hexagonal Ir2 Sn3 Ti3 (P6̄2m) | DFT (r2SCAN) | avg. Bader charge (Ti): 1.38 e | avg. Bader charge (Ir): -1.64 e | avg. Bader charge (Sn): -0.29 e
RhPt2Zn5 (I4/mmm) | DFT (r2SCAN) (remark: metallic, and in good metals electrons carry most of the heat) | B/G: 2.56 | longitudinal wave speed c_L: 4.56 km/s | S-wave velocity V_S: 2.31 km/s | Debye-averaged speed of sound: 2.59 km/s | T_Debye: 320 K | minimum lattice contribution to the thermal conductivity: 0.88 W m⁻¹ K⁻¹
monoclinic Au2 Ca5 (C2/c) | DFT (r2SCAN) (remark: metallic, and in good metals electrons carry most of the heat) | electronic thermal conductivity from the Wiedemann–Franz law at room temperature: 20 W m⁻¹ K⁻¹ | B/G: 2.62 | longitudinal wave speed c_L: 3.26 km/s | S-wave velocity V_S: 1.64 km/s | Debye-averaged speed of sound: 1.84 km/s | T_Debye: 173 K | minimum lattice contribution to the thermal conductivity: 0.36 W m⁻¹ K⁻¹
Sr2EuAsCl3 (P4/mmm) | hybrid DFT (HSE06) | calculated E_gap: 1.86 eV
tetragonal Au1 Ba1 P1 Zn2 (I4mm) | DFT (r2SCAN) | interband part of Im ε(ω) at a photon energy of 0.5 eV: 11 | interband part of Im ε(ω) at a photon energy of 0.75 eV: 10 | interband part of Im ε(ω) at a photon energy of 1 eV: 7.9 | interband part of Im ε(ω) at a photon energy of 1.25 eV: 6.2 | interband part of Im ε(ω) at a photon energy of 1.5 eV: 11 | interband part of Im ε(ω) at a photon energy of 2 eV: 16
rhombohedral Ni1 Sr1 (R3̄m) | r2SCAN+rVV10 | electronic density of states at the Fermi level N(E_F): 0.44 per eV per atom
monoclinic Pt4 Sb6 Sr1 (C2/c) | DFT (r2SCAN) | mean Sr Bader volume: 20.3 Å³ | mean Pt Bader volume: 26.5 Å³ | mean Sb Bader volume: 24.0 Å³
orthorhombic Mn2 Sc3 Si3 (Cmcm) | DFT (r2SCAN) | Mn-site V_zz: -2.42 ×10²¹ V/m² | Mn quadrupolar asymmetry parameter η_Q: 0.31 | absolute value of the nuclear quadrupole coupling constant of manganese: 19.3 MHz | frequency of the uppermost Mn NQR line: 5.68 MHz
tetragonal Ag1 In2 Li1 Te4 (I4̄2m) | r2SCAN+rVV10 | conduction-band effective mass: 0.14 m0
rhombohedral Ir3 La2 Ta1 (R3̄m) | DFT (r2SCAN) | worst-axis ρ_0λ: 13.4 ×10⁻¹⁶ Ω m²
NaP2 (C2/m) | hybrid DFT (HSE06) | calculated direct band gap: 1.98 eV | bandgap calculated with spin–orbit coupling (SOC): 1.41 eV
orthorhombic Co5 Pd1 Pt6 (Cmmm) | DFT (r2SCAN) | calculated E_gap: 0.00 eV
ScRh2Sn2 (Pmmn) | DFT (r2SCAN) | calculated E_gap: 0.00 eV
rhombohedral Ga4 La1 Rh1 Ru2 (R3̄m) | DFT (r2SCAN) | Rh 4d orbital occupancy per atom: 8.4 | mean energy of the filled rhodium 4d states measured from the Fermi level: -2.78 eV | Ga 4s orbital occupancy per atom: 1.0 | mean energy of the filled gallium 4s states measured from the Fermi level: -6.89 eV | Ga 4p orbital occupancy per atom: 2.0 | mean energy of the filled gallium 4p states measured from the Fermi level: -3.37 eV
monoclinic Cs1 O2 Rb1 S1 Si1 (C2/m) | r2SCAN+rVV10 shifted to the HSE06 gap | optical absorption edge at 1 μm⁻¹ (direct transitions only): 5.17 eV | calculated excess of the optical onset over the energy gap: 0.38 eV | optical absorption edge at 10 μm⁻¹ (direct transitions only): 5.81 eV | optical absorption coefficient for vertical transitions at a wavelength of 589 nm: 0.00 per μm | η_max of an ideal 0.5 μm thick solar cell (direct transitions only): 0.0 %
MnTe2S6 (C2/m) | r2SCAN+rVV10 | magnitude of the Mn spin magnetic moment with spin-orbit coupling: 2.93 μB